First-principles data

[RPBE ΔSCF on r2SCAN+rVV10 geometries] adsorbate-free W(110), surface W atom (bonded to H and 10 W, and to C and Si of the adsorbate; 0.1 Å above the adsorbate-free surface's top heavy atom) beside reacted SiMe2(NMe2)2 (split into C5H15N2Si (on W) and CH3 (on W)), coverage 0.88 per nm² (remark: its lab check passed, but had no case like this; other products may be lower): W 4f7/2 binding energy (referenced to the Fermi level, calibrated to one measured line) = 31.33 eV, W 4f7/2 chemical shift referenced to the substrate's own W 4f7/2 line = -0.06 eV